A (100) slab of Ba1 Pd1 Sn3 (thickness ≈ 10 Å, Au substituted for the outermost Pd) was studied in HISS+SOC (remark: doubtful), where its density of states within about 0.2 eV of the Fermi energy equals 0.230 states/eV per atom.